Simulation summary

The bound B–vacancy pair, with the vacancy on the Ta site, in TaSi2 [P6222] was studied in r²SCAN+rVV10 on rescaled r²SCAN geometries (remark: not checked against measurements), where its log₁₀(N_vac/N_host) for a trapped B fraction of 0.5 at T = 100 °C equals -10.3, its log₁₀(N_vac/N_host) for a trapped B fraction of 0.5 at T = 400 °C equals -6.2 and its log₁₀(N_vac/N_host) for a trapped B fraction of 0.5 at T = 800 °C equals -4.2.
The bound vacancy–boron pair in V [Im-3m] was studied in PBEsol on rescaled r²SCAN geometries (remark: not checked against measurements; run without spin, though r2SCAN would give the crystal moments), where its log₁₀(N_vac/N_host) for a trapped B fraction of 0.5 at T = 100 °C equals -34.7, its log₁₀(N_vac/N_host) for a trapped B fraction of 0.5 at T = 400 °C equals -19.4 and its log₁₀(N_vac/N_host) for a trapped B fraction of 0.5 at T = 800 °C equals -12.4.
The bound B–vacancy pair, with the vacancy on the V site, in VC [Fm-3m] was studied in PBEsol on rescaled r²SCAN geometries (remark: not checked against measurements; run without spin, though r2SCAN would give the crystal moments; the lone vacancy reconstructs, with host C displaced off the lattice sites), where its log₁₀(N_vac/N_host) for a trapped B fraction of 0.5 at T = 100 °C equals -33.1, its log₁₀(N_vac/N_host) for a trapped B fraction of 0.5 at T = 400 °C equals -18.6 and its log₁₀(N_vac/N_host) for a trapped B fraction of 0.5 at T = 800 °C equals -11.8.
The bound B–vacancy pair, with the vacancy on the Al site, in Al2Pt [Fm-3m] was studied in PBEsol on rescaled r²SCAN geometries (remark: not checked against measurements; the lowest interstitial has a host atom off its site, which may take a high barrier to reach; in the undisturbed crystal it would dissolve less, bind to vacancies much more strongly and perhaps move faster), where its log₁₀(N_vac/N_host) for a trapped B fraction of 0.5 at T = 100 °C equals -14.0, its log₁₀(N_vac/N_host) for a trapped B fraction of 0.5 at T = 400 °C equals -8.0 and its log₁₀(N_vac/N_host) for a trapped B fraction of 0.5 at T = 800 °C equals -5.1.